Calculated properties

MnPt14Pd (P4/mmm) | HSE06 hybrid DFT | density of states N(E) averaged over approximately E_F ± 0.4 eV 0.677 states/eV per atom | spin polarization near the Fermi level -34.06 % | largest on-site spin moment 4.342 μB
Br₄Cl₂HfIn₂(001) slab (C2/m, No. 12), film thickness 17.9 Å | HSE06 hybrid DFT | ⟨d_NN⟩ 2.715 Å | slab thickness between the outermost nuclei 16.14 Å | minimum distance between any two atoms 2.391 Å
Cu₄Ge₃SiY₃ (Imm2, No. 44) | r2SCAN meta-GGA | volume 17 Å³ per atom
GeInN₂Ti₄ (P6̄m2, No. 187) | r²SCAN+SOC (remark: doubtful: it includes the strain energy of another functional's geometry) | E_form -1.3 eV/atom